Simulation summary

We ran r²SCAN on rubidium gold hydride (Rb₂AuH₅) (space group I4mm) and found that its theoretical band gap Eg is 1.92 eV.
We ran GGA-PBEsol on Sr2WAlO6 (space group Fm-3m) and found that its K0 is 188 GPa.